r2SCAN predicts that a Ga atom (bonded to 4 O; 3.37 Å from the defect) at interstitial H (charge -1; as a hydroxyl; nearest metals Zn at 2.3 Å, In at 2.5 Å, In at 2.6 Å, In at 2.7 Å and In at 2.9 Å) in melt-quenched amorphous InGaZnO4 (quench rate 270 K/ps) (remark: not checked against measurements; a learned potential made the glass; metals trap two of the electrons, and in HSE06 such forms are almost never as stable as charge +1; without the cell's charged background, about 0.2 eV higher per unit of positive charge; with the core hole its sign may differ) has an initial-state gallium 1s core-electron binding energy minus its mean value in the film without defects of 0.18 eV and an initial-state Ga 1s core-level shift (CLS) from the same atom's binding energy in the pristine structure of -0.50 eV.